DFT results

1. SrLaI4 (C2/c), (001) surface, 6.2 Å film: PET-OMat-S (machine-learned potential) surface energy 0.19 J m⁻²
2. InGaAs2 (Cm), (010) surface, 4.2 Å film: PET-OMat-S (machine-learned potential) surface energy 0.39 J m⁻²
3. B20 MnSi (P213), (001) surface, 4.5 Å film: AM05 (remark: doubtful: it includes the strain energy of another functional's geometry) surface energy 2.64 J m⁻²
4. α-ClCs (Pm-3m, cubic), (110) surface plane, slab thickness = 23.0 Å: DFT-r2SCAN (remark: doubtful: it includes the strain energy of another functional's geometry) surface energy 0.18 J m⁻²
5. AlLiSi2Y (Imm2, orthorhombic), (100) surface plane, slab thickness = 4.0 Å: DFT-PBEsol (remark: doubtful: it includes the strain energy of another functional's geometry) surface energy 1.10 J m⁻²
6. w-BN (P6_3mc, hexagonal), (11-20) surface plane, slab thickness = 10.2 Å: DFT (LDA) (remark: doubtful: it includes the strain energy of another functional's geometry) surface energy 2.75 J m⁻²
7. CN2VW2 (Amm2, orthorhombic), (010) surface plane, slab thickness = 8.5 Å: r²SCAN+rVV10 (remark: doubtful: it includes the strain energy of another functional's geometry) surface energy 3.26 J m⁻²
8. CuBiOTe (P4/nmm), (100) surface, 4.0 Å film: PBE+D3 surface energy 0.55 J m⁻²
9. CdO3Zn2 (Cmc2_1, orthorhombic), (100) surface plane, slab thickness = 15.4 Å: SevenNet-l3i5 (machine-learned potential) surface energy 0.84 J m⁻²
10. HfO4W (Cmmm, orthorhombic), (010) surface plane, slab thickness = 10.4 Å: DFT-PBEsol surface energy 1.04 J m⁻²
11. phenacite-type Ge3N4, (0001) surface plane, slab thickness = 4.6 Å: DFT (LDA) (remark: doubtful: it includes the strain energy of another functional's geometry) surface energy 2.51 J m⁻²
12. ordered In0.4Ga0.6P (R3m, rhombohedral), (11-20) surface plane, slab thickness = 5.9 Å: DFT-PBEsol surface energy 0.78 J m⁻²